First-principles data

With r2SCAN+rVV10, we obtain for a surface Ti atom (bonded to 5 O, and to F of the adsorbate; 1.2 Å below the adsorbate-free surface's top heavy atom; one of 2 alike) beside reacted MoF6 (split into F4MoO (with O from the slab, on O and Ti) and 2 × F (on Ti)) on bare TiO2 rutile (110) surface (0.87 nm⁻² coverage) (remark: other products may be lower) a smallest bond length d(Ti–O) of 1.78 angstrom, a maximum Ti–O bond length of 2.10 angstrom and a Ti(surface)-F(adsorbate) bond distance of 1.98 angstrom.